Computed values

r2SCAN meta-GGA gives BaOs2O6 (P4/m) a calculated band gap of 0.00 eV.
r2SCAN meta-GGA predicts that Cs2Co3FeTe4 (P1) has a calculated band gap of 0.45 eV.
G0W0 with spin-orbit coupling gives Al2GeO5 (C2/c) a calculated band gap of 7.42 eV.
HSE06 hybrid DFT gives Mn$_2$BeLi$_5$N$_3$S (#7) a calculated band gap of 2.13 eV.
r2SCAN meta-GGA gives PdYGe (#44) a calculated band gap of 0.00 eV.
r2SCAN meta-GGA predicts that Ni$_3$Fe$_2$MgSb$_3$ (#119) has a calculated band gap of 0.00 eV.
HSE06 hybrid DFT predicts that Cs2Fe2HfO3(PO4)2 (P321) has a calculated band gap of 4.58 eV.
HSE06 hybrid DFT predicts that NbTaO$_4$ (#109) has a calculated band gap of 1.09 eV.
r2SCAN meta-GGA predicts that Zn3TiO5 (Pmma) has a calculated band gap of 2.32 eV.
HSE06 hybrid DFT gives CoNi$_3$O$_4$ (#166) a calculated band gap of 3.81 eV.
r2SCAN meta-GGA predicts that CdNaOF (#123) has a calculated band gap of 0.60 eV.
HSE06+D3 gives As$_2$O$_3$ (#4) a calculated band gap of 4.59 eV. Measurements on As2O3 (phase not stated) find a band gap of 4.0 eV.
HSE06 hybrid DFT gives Fe$_2$CuO$_2$F$_4$ (#136) a calculated band gap of 3.63 eV.
r2SCAN+rVV10 gives Si2Bi2Se (P-1) (remark: without spin-orbit coupling) a calculated band gap of 0.20 eV.
HSE06 hybrid DFT predicts that K$_8$Pb$_2$O$_9$ (#1) has a calculated band gap of 2.68 eV.
r2SCAN+rVV10 gives 2M-WS2 (C2/m) (no spin) a calculated band gap of 0.00 eV. When WS2 (P63/mmc) is measured, the band gap is 1.3 eV (approximate).
HSE06 hybrid DFT gives MoNa$_3$O$_4$F (#62) a calculated band gap of 6.20 eV.
HSE06 hybrid DFT predicts that Nb$_3$TaN$_6$ (#26) has a calculated band gap of 0.00 eV.
r2SCAN+rVV10 gives MnAuNbS4 (P3m1) a calculated band gap of 0.00 eV.
DFT (PBEsol) gives MnMo (#227) a calculated band gap of 0.00 eV.
GW (G0W0 from HSE06) predicts that PbLi$_4$O$_4$ (#63) has a calculated band gap of 4.28 eV.
HSE06 hybrid DFT gives Al$_2$YO$_3$N (#63) a calculated band gap of 3.76 eV.
r2SCAN+U+rVV10 gives V(AsO4)F (Cm) a calculated band gap of 1.25 eV.
DD-RSH-CAM predicts that beta-Ca$_2$SiO$_4$ (#14) has a calculated band gap of 8.56 eV.
r2SCAN meta-GGA predicts that RuNiBa$_2$Te$_6$ (#2) has a calculated band gap of 0.27 eV.
r2SCAN meta-GGA predicts that Ge$_3$N$_4$ (#8) has a calculated band gap of 0.50 eV.
r2SCAN meta-GGA gives WSnTiO$_7$ (#2) a calculated band gap of 2.87 eV.
HSE06 hybrid DFT predicts that In2Te5(I) (Cc) has a calculated band gap of 1.33 eV.
r2SCAN+rVV10 gives ScSiBi$_4$ (#13) a calculated band gap of 0.00 eV.
HSE06 hybrid DFT gives Ag$_2$Se (#129) a calculated band gap of 1.72 eV. Measurements on Ag2Se (phase not stated) find a band gap of 0.15 eV (298 K, direct).
HSE06 hybrid DFT gives Mn$_2$SiTe$_4$ (#115) a calculated band gap of 0.97 eV.
r2SCANh gives MoLaN$_3$ (#33) a calculated band gap of 1.77 eV.